Calculated properties

* C13H8N2O5 [Fdd2]: r2SCAN+rVV10 hole mass (along c) 24 m_e
* tetragonal GdSi2: DFT-r2SCAN permittivity at 633 nm (ε1) -8.9, permittivity at 633 nm (ε2) 17
* In2Te2S [C2/m]: r2SCAN+rVV10 hole density of states mass 1.3 m_e, effective density of valence states at 300 K 3.9e+19 per cm³, distance to the next valence band 0.16 eV
* Cr6AlGe [Pm-3]: DFT-r2SCAN volume 13.1 Å³ per atom
* Y3Pt4Ge2 [C2/m]: DFT-r2SCAN absorption of a small sphere in water (400 to 700 nm) 20 μm²/μm³, absorption of a small sphere in water (700 to 1350 nm) 5.6 μm²/μm³
* Cu6ZnIn [Pmm2]: DFT-r2SCAN mean Bader charge (Cu) -0.10 e, mean Bader charge (Zn) 0.23 e, mean Bader charge (In) 0.37 e
* Ba2GaSnN [P21/m]: r2SCAN+rVV10 interband onset 0.51 eV, sunlight absorbed by an opaque piece 64 %, daylight through a 10 nm film 43 %, width of hyperbolic range 0.00 eV, mean interband ε2 from 800 to 2500 nm 9.1
* V4Mn5Si [P4/mmm]: DFT-r2SCAN site moments (Si) -0.12 μB